PBEsol run on BaInP (space group Pnma), (100) surface, 3.8 Å film finished: EA = 2.7 eV
r2SCAN run on hexagonal RaO(112̄0) slab (space group P6₃/mmc), 11.6 Å thick finished: EA = 0.7 eV